First-principles data

surface reaction CH2NH_ads → CH2_ads + NH_ads over Cu(111) by rev-vdW-DF2 -> length of the breaking C-N bond in the transition state 2.08 angstrom, modulus of the imaginary harmonic frequency of the transition structure on a rigid slab 393 cm^-1, Bader charge on the adsorbate in the transition state (net) -0.89 e, ZPE difference between transition state and initial state -0.13 eV
Ge diffusion within the Σ5 symmetric tilt grain boundary with (210) boundary plane and [001] tilt axis in fcc Al by r2SCAN meta-GGA (remark: this method missed its lab check) -> energy of substitutional Ge relative to the lowest-energy Ge configuration there 0.00 eV, energy of the Ge–vacancy complex on Al sites above the most stable Ge configuration there 0.42 eV, energy of interstitial or interstitialcy Ge above the most favourable Ge configuration there 0.26 eV
T-phase (P42/nmc) HfO2 (101) film with 5 layers of metal ions and vacuum on both sides, top and bottom surfaces each with 2 H2O added per 45 Å², Miller indices of the 3.6 × 3.6 × 5.2 Å cell by LDA on r²SCAN+rVV10 geometries (remark: not checked against measurements; it may have no barrier to the lower form; only metastable) -> energy with respect to the bulk monoclinic (P21/c) phase and isolated H2O at 0 K 150.6 meV per cation
NF3 adsorbed on the bare (0001) facet of Co, molecular adsorbate, areal density 1.19 nm⁻² by r²SCAN+rVV10 (remark: at best metastable, as a reacted form is lower in r2SCAN+rVV10) -> q_ads (Bader, net) -0.17 e, adsorbate-induced work function change -0.24 eV, absolute Hirshfeld spin moment of the adsorbate 0.06 Bohr magnetons
Si28B24N54C8H10 model of amorphous SiBCN with 8 at.% hydrogen, reaction B-N + H2 → B-H + H-N of one molecule with one B-N bond, at one 1.46 Å bond picked as typical, with the attacked B bonded to 2 N and 1 C, and the leaving N to 2 B and 1 Si at angles of 113° and 137° to the bond, with the molecule beside it, before it reacts by r²SCAN+rVV10 (remark: the glass is a bond-switching model) -> distance between the attacked B and the leaving N 1.46 angstrom, distance of the molecule's attacking hydrogen atom from the attacked boron atom 5.90 angstrom, H···H distance (attacking atom of the molecule to transferred atom) 0.75 angstrom, N···H distance (leaving atom to transferred atom) 6.47 angstrom
the fourth transition state in the aqueous cleavage of the Si-N bond of Si(NH2)2(OH)-NHSiH3 (a cluster model of silicon nitride) by water (helped by NH3), 3 further explicit waters, etchant at 1 mol/L, associative path; at this point: H transfer by ωB97M-V/SMD//B3LYP-D4 -> Wiberg bond order (WBO) of the silicon–nitrogen bond to the leaving group 0.37, charge of the central Si in Knizia's intrinsic atomic orbital scheme 1.77 e, IAO charge on the leaving N -0.95 e
neutral Nb atom interacting with a neutral W atom in vacuum, lowest-energy state found, zero impact parameter, as a function of c.m. collision energy by scalar-relativistic MP2 (remark: not checked against measurements; lacks spin-orbit coupling, which matters here; far from CCSD(T), as second order isn't enough) -> r_min at 1 eV 1.568 angstrom, r_min at 3 eV 1.541 angstrom, r_min at 10 eV 1.469 angstrom, r_min at 30 eV 1.341 angstrom
CoSi2 (cobalt silicide), close-packed B-type step (triangular microfacet) on the (111) surface, CaF2 type, unreconstructed, intact Si-Co-Si terrace layer, step height 1 layer, vicinal plane (110), terrace width 4.3 Å, 3rd lowest-energy edge (PBEsol, midpoint μ), min. CN = 4 at Co, ΔN_Si = −1 per period vs. bulk + terraces, for Co with CN = 4 (r_cut = 2.76 Å) by DFT (PBEsol) -> outward displacement from the bulk position normal to the vicinal surface -0.14 angstrom, mean bond-length relaxation (d − d_bulk)/d_bulk -3.1 %, ε_d − E_F (occupied states only) -1.73 eV
baddeleyite-type (P21/c) ZrO2 with Ge substituting 6.25% of the cations and uncompensated vacancies on 1.56% of the O sites, σ = 0, single SQS configuration, Zr30Ge2O63 by r²SCAN+rVV10 (remark: not checked against measurements) -> shortest cell edge in the pseudocubic setting 5.123 angstrom, intermediate edge length of the pseudocubic cell 5.205 angstrom, maximum pseudocubic lattice parameter 5.317 angstrom
substrate-free ZrO2 film with a thickness of 6 cation layers, cut parallel to the (010) plane of the polar Pca21 crystal, top and bottom surfaces each with 1 adsorbed HF per 27 Å² cell, polar direction c by r²SCAN+rVV10 (remark: not checked against measurements) -> cation layer 1 effective coordination number (layers numbered from the surface, mean of top and bottom) 5.9, cation layer 2 effective coordination number (layers numbered from the surface, mean of top and bottom) 6.8, cation layer 3 effective coordination number (layers numbered from the surface, mean of top and bottom) 6.8
SiO2 on Si(001) (model 2), Si dangling bond (backed by three Si, a model of the Pb1 centre) (charge 0; spin moment 1 μB; 1.1 Å into the Si from the interface; nearest its centre are Si at 0.0 Å, Si at 2.3 Å and Si at 2.3 Å) in a stack by PBEsol on HSE06 geometries (remark: atoms' shifts narrowly missed their lab check; one small model of the interface) -> initial-state ΔBE(O 1s) due to the defect (avg. of 3 atoms, 3.4 Å from defect center) -0.02 eV, initial-state shift in the 2p binding energy of one silicon atom caused by the defect centered 3.5 Å away 0.08 eV, initial-state shift in the 2p binding energy of one silicon atom caused by the defect centered 3.6 Å away 0.02 eV, initial-state shift in the 1s binding energy of one oxygen atom caused by the defect centered 3.7 Å away 0.00 eV, initial-state shift in the 2p binding energy of one silicon atom caused by the defect centered 3.8 Å away -0.02 eV, initial-state ΔBE(Si 2p) due to the defect (avg. of 4 atoms, 4.0 Å from defect center) 0.01 eV
reaction Ir(EtCp)(chd)* → Ir(chd)* + (EtCp)* on Ir(111) precovered with 1.2 (EtCp) per nm², 1.61 nm² cell, chd: 1,3-cyclohexadiene by RPBE//rev-vdW-DF2 (remark: DFT didn't follow the whole path; the saddle is mainly another motion than the bond's breaking; the reactant is unbound in this method, so this means little) -> intrinsic activation energy of the surface step, from the adsorbed reactant 1.49 eV
SiIOH* → OH* + SiI* on Ru/Si-terminated RuSi(110) with the CsCl structure by r²SCAN+rVV10//rev-vdW-DF2 (remark: the same calculation in rev-vdW-DF2 missed its lab check; the saddle has no imaginary mode on a rigid slab) -> intrinsic activation energy of the surface step, from the adsorbed reactant 0.97 eV
H interstitial in amorphous In-Ga-Zn-O (In:Ga:Zn = 4:2:3) by HISS (remark: a learned potential made the glass; not checked against measurements) -> SD over sites of the lowest one-hop proton transfer barrier to another O, charge state +1 0.29 eV
pristine tungsten (110) substrate, C atom (bonded to H, 2 C and Ru; one of 3 alike) of intact adsorbed (2,4-dimethylpentadienyl)(ethylcyclopentadienyl)ruthenium, coverage = 0.88/nm2 by RPBE ΔSCF on r²SCAN+rVV10 geometries (remark: not checked against measurements; partly dissociated, with a bond stretched by over 18%) -> core-level C 1s binding-energy shift (relative to C bonded to H, 2 C and Ru in gaseous Ru(EtCp)(dmpd), 1.43, 1.43 and 2.22 Å from its heavy neighbours, after adding the adsorbate-free surface's work function) -0.39 eV
amorphous In-Zn mixed oxide with a molar In-to-Zn ratio of 1:1, O atom (bonded to 3 In and 1 Zn; 3.74 Å from the defect) at an O vacancy (charge 0; the missing O was bonded to 2 In and 3 Zn; nearest metals Zn at 1.7 Å, In at 2.0 Å, Zn at 2.2 Å, Zn at 2.6 Å and In at 2.6 Å) by r2SCAN meta-GGA (remark: such values missed their lab check; a learned potential made the glass; the sign means little, as η is near 1) -> ¹⁷O C_Q 2.36 MHz, electric field gradient asymmetry parameter 0.96
reactant complex of the gas-phase abstraction Pt(acac)2 + H → Pt(CH3C(O)CHC(CH2)O)(acac) + H2, doublet; acac: acetylacetonate by r²SCAN-D4//ωB97X-D3(BJ) (remark: not checked against measurements) -> ΔH(298 K) relative to separated reactants -69.3 kJ/mol
pristine molybdenum (110) substrate, Cl atom (bonded to 3 Mo of the surface) of the adsorbed product of the step WCl5 → WCl4* + Cl*, coverage = 0.89/nm2 by RPBE ΔSCF on r²SCAN+rVV10 geometries (remark: its lab check passed, but had no case like this; the product may have lower forms) -> BE(Cl 2p3/2) relative to the Fermi edge with single-line experimental calibration 199.33 eV
AlN (aluminum nitride), scandium at the aluminum position by DD-RSH-CAM (remark: less sure for a partly filled d or f shell) -> donor level (1+/0) above E_v 0.35 eV, donor level (1+/0) below E_c 6.05 eV
electron-attachment-induced NCO loss from gas-phase In(NCO)2 giving In(NCO)⁻ by CCSD(T)//ωB97X-D3(BJ) (remark: not checked against measurements) -> 0 K thermochemical limit for the reaction 1.04 eV
amorphous InGaZnO4 of low density (5.53 g/cm³), O atom (bonded to 2 Ga and 1 Zn; 2.88 Å from the defect) at an O vacancy holding one H (charge +1; as H on metal; the missing O was bonded to 1 Ga and 2 Zn; nearest metals Zn at 2.1 Å, Ga at 2.2 Å, Zn at 2.5 Å, Zn at 3.3 Å and Ga at 3.8 Å) by r2SCAN meta-GGA (remark: not checked against measurements; a learned potential made the glass; includes a lasting rearrangement of the glass; without the cell's charged background, about 0.2 eV higher per unit of positive charge; with the core hole its sign may differ) -> initial-state O 1s core-level binding energy shift relative to the O average in the defect-free film -0.37 eV, initial-state O 1s core-level shift (CLS) from the same atom's binding energy in the pristine structure -0.11 eV
dissociative electron capture by CH2FCH=CH2 in the gas phase to give CH2FCHCH⁻ and atomic hydrogen, parent molecule: 3-fluoropropene by PBE0-D3(BJ)//ωB97X-D3(BJ) (remark: not checked against measurements) -> 0 K thermochemical limit for the reaction 3.56 eV
gaseous Mo(MeCp), name: (methylcyclopentadienyl)molybdenum by r²SCAN-D4//ωB97X-D3(BJ) (remark: not checked against measurements) -> vertical electron affinity EA_v 0.85 eV, adiabatic electron affinity 1.03 eV, VDE (anion) 1.18 eV
RuO4* → RuO3* + O* on Ru(0001) precovered with 7.9 CO/nm², 1.02 nm² surface supercell by optB88-vdW//rev-vdW-DF2 (remark: this method puts whole depositions too far uphill; a bond is so stretched that an adsorbate may be little more than its pieces; an adsorbed state may be short-lived; it may split as it lands; a ligand has nearly left the adsorbed molecule) -> energy change of the surface reaction, each species adsorbed on its own -1.01 eV
tetragonal GeO2, phosphorus at the oxygen position by r2SCAN meta-GGA -> nearest-neighbor P-Ge distance (charge state -1) 2.09 angstrom, magnitude of the P displacement from its lattice site for defect charge -1 0.55 angstrom
dissociative electron attachment to gas-phase SiHFCl2 yielding H⁻ and SiFCl2 by B2GP-PLYP-D3(BJ)//ωB97X-D3(BJ) (remark: not checked against measurements) -> 0 K thermochemical limit for the reaction 3.42 eV
gas-phase dissociative electron attachment e⁻ + SiH3(SiMe3) → SiH2(SiMe3) + H⁻ by B2GP-PLYP-D3(BJ)//ωB97X-D3(BJ) (remark: not checked against measurements) -> 0 K thermochemical limit for the reaction 3.15 eV
dissociative electron ionisation of an isolated TiCl4(OH2) molecule into TiCl4⁺, neutral H2O and 2 outgoing electrons by ωB97M-V//ωB97X-D3(BJ) (remark: not checked against measurements) -> 0 K thermochemical limit for the reaction 11.64 eV
aqueous cleavage of the Si-O bond of Si(OSiH3)F2-OSiH3 (a cluster model of SiO2) by water (helped by NH4⁺), 3 additional explicit water molecules, 1 M etchant, associative mechanism by LC-ωPBE-D3(BJ)/SMD//B3LYP-D4 (remark: this method missed its lab check) -> Gibbs free energy of the fourth intermediate (adduct) relative to the separated reactants at 25 °C 52.8 kJ/mol, ΔG_TS4 relative to the sum of the isolated reactants (Si-O scission, T = 25 °C) 58.7 kJ/mol, Gibbs free energy of the product complex relative to the separated reactants at 25 °C 39.6 kJ/mol
neutral Mg atom interacting with a neutral Au atom in vacuum, lowest-energy state found, zero impact parameter, as a function of c.m. collision energy by scalar-relativistic PBE0 (remark: not checked against measurements) -> r_min at 1 eV 1.870 angstrom, r_min at 3 eV 1.755 angstrom, r_min at 10 eV 1.547 angstrom, r_min at 30 eV 1.308 angstrom, r_min at 100 eV 1.036 angstrom, r_min at 300 eV 0.789 angstrom
the second transition state in the aqueous cleavage of the Ge-O bond of Ge(OH)3-OGe(OH)3 (a cluster model of GeO2) by HF, 3 further explicit waters, etchant at 1 mol/L, associative path; at this point: H transfer by ωB97M-V/SMD//B3LYP-D4 -> Wiberg bond order (WBO) of the germanium–oxygen bond to the leaving group 0.46, charge of the central Ge in Knizia's intrinsic atomic orbital scheme 1.78 e, IAO charge on the leaving O -0.84 e
amorphous Al2O3 surface at a coverage of 7.2 OH per nm², C atom (bonded to O and 2 C; C-O 1.27 Å, C-C 1.39 to 1.54 Å) of intact adsorbed hexafluoroacetylacetone (enol), coverage = 0.90/nm2 by HSE06 ΔSCF on r²SCAN+rVV10 geometries (remark: not checked against measurements; one small patch, and a learned potential made the glass; the surface is metastable, as it has a lower form; less sure, as electrons probably drifted into a level that the hole pulls down) -> XPS chemical shift of C 1s referenced to C bound to O and 2 C in gaseous Hhfac, with bond lengths to heavy atoms of 1.31, 1.36 and 1.52 Å -0.79 eV